Calculated properties

formula	symmetry	system	method	result
La2RuAlO6	R-3	(11-20) surface, 8.3 Å film	HSE06 hybrid DFT	electron affinity (EA) 3.26 eV
CaNi$_3$Al$_2$	P6/mmm	substitutional Ba on the Ca site, 1 in every 6 substituted	r2SCAN meta-GGA	substitution energy E$_{sub}$ 1.34 eV
MgIr$_8$	-	slab cut parallel to the (110) plane, thickness ≈ 12 Å, indexed as {100} in the underlying cubic cell, Co substituted for the outermost Ir	DFT (PBEsol)	WF 4.53 eV
VRu3Si2	P4/mmm	neutral Ru-on-Si antisite, 24-atom cell	DFT (PBEsol)	electronic density of states near the Fermi level (within about 0.4 eV) 0.664 states/eV per atom; spin polarization near E$_F$ 2.34 %; total spin moment per cell 0.609 Bohr magnetons; largest on-site spin moment 0.145 Bohr magnetons